Simulation summary

With DFT (r2SCAN), we obtain for BiScBa2O6 in R-3 (biaxial ε∥ = +2%, (0001) plane) a calculated band gap of 2.06 eV.

With PET-OMat-S (machine-learned potential), we obtain for Cd2HgZnSe4 in Cm (+1.6% biaxial strain in the (001) plane) a volume of 28.8 Å³ per atom.

Calculations on rhenium ditelluride in P63/mmc with r2SCAN+rVV10 yield a density of 9.284 g/cm³, a mean distance to the nearest neighbour of 2.687 Å, a lattice constant a of 3.683 Å, a lattice constant c of 13.44 Å and a mean distance from the Re site to its 6 nearest neighbours of 2.687 Å. Measurements on ReTe2 (orthorhombic, Pbca) find a density of 9.712 g/cm³ (X-ray density).

With GW (G0W0 from PBE), we obtain for MoTaS3Te in P3m1 a calculated band gap of 0.00 eV.

Calculations on CaPt2BP in I4mm (on the lattice of CaCo2BP) with optB86b-vdW yield a calculated band gap of 0.00 eV.

With hybrid DFT (HSE06), we obtain for LuF3 in Pm-3m (started as R-3c) a calculated band gap of 8.95 eV.

Calculations on CuAgBa2Te2F2 in P-4m2 with DFT (r2SCAN) yield a lattice constant a of 4.499 Å, a lattice constant c of 9.529 Å, a density of 6.365 g/cm³, a mean distance to the nearest neighbour of 2.732 Å, a shortest distance from Cu to its first shell of neighbours of 2.795 Å and a longest distance from Cu to its first shell of neighbours of 2.795 Å.

Calculations on stibnite (antimony sulfide) (+2% [001] uniaxial strain) with PBEsol0 yield a calculated smallest direct gap of 2.719 eV. In the lab, unstrained Sb2S3 (Pnma) shows a smallest direct gap of 1.72 eV (single crystal, optical absorption).